Computed values

Crystal, System, Functional, Remark, Result
gas-phase reaction CoCp(CO) + Si(OH)(CH3)(OSiH3)2 → CoH(OSi(CH3)(OSiH3)2)Cp(CO), second reactant: a molecular model of a silanol beside a methyl; surface modeled: a low-k organosilicate, PBE0-D3(BJ)//ωB97X-D3(BJ), not checked against measurements, ΔH‡(298 K) relative to separated reactants on the triplet surface 113.8 kJ/mol
the gas-phase ligand exchange MoOCl4 + SiH2Cl2 → MoH(O)Cl3 + SiHCl3, -, ωB97M-V//ωB97X-D3(BJ), not checked against measurements, activation enthalpy ΔH‡ at 298 K for the singlet pathway from isolated reactants 68.1 kJ/mol
the gas-phase reaction Al(OiPr)3 → AlH(OiPr)2 + Me2CO, -, PBE0-D3(BJ), not checked against measurements; the saddle lies below the separated products, single-step enthalpy barrier at 298 K 139.2 kJ/mol; single-step entropy of the transition state relative to the reactants at 298 K and 1 bar 18 J/(mol K)
gas-phase addition of CH₃OH to iridium mono(acetylacetonate) producing IrH(CH₃O)(acac), acac: acetylacetonate, r2SCAN-D4//ωB97X-D3(BJ), the same calculation in ωB97M-V missed its lab check on activation energies, activation enthalpy ΔH‡ at 298 K for the singlet pathway from isolated reactants -89.4 kJ/mol
the gas-phase ligand exchange WCl6 + Si2H6 → WHCl5 + SiH3SiH2Cl, -, CCSD(T)//ωB97X-D3(BJ), "not checked against measurements; part of the path wasn't followed, so the barrier may be higher; its basis overbinds saddles with such heavy atoms, so the barrier is probably too low", activation enthalpy ΔH‡ at 298 K for the singlet pathway from isolated reactants 77.5 kJ/mol
gas-phase reaction Si(iPr)F3 → SiHF3 + propene, -, CCSD(T)//PBE0-D3(BJ), not checked against measurements, single-step enthalpy barrier at 298 K 357.9 kJ/mol
gas-phase reaction HfCl4 + cyclo[OSiH2OSiH2OSiH2] → Hf(OSiH2OSiH2OSiH2Cl)Cl3, second reactant: a molecular model of a siloxane ring of three Si; surface modeled: silica, r2SCAN-D4//ωB97X-D3(BJ), not checked against measurements, activation enthalpy ΔH‡ at 298 K for the singlet pathway from isolated reactants 44.4 kJ/mol
gas-phase reaction Sn(iBu)Cl3 → SnHCl3 + Me2C=CH2, -, CCSD(T)//PBE0-D3(BJ), not checked against measurements, single-step enthalpy barrier at 298 K 269.9 kJ/mol